triclinic K₃NaAg₂SbBi (space group P1) was studied in DFT (LDA) (remark: doubtful: it includes the strain energy of another functional's geometry), where its energy relative to the Pm order with 48% unlike pairs equals 1.871 meV/atom.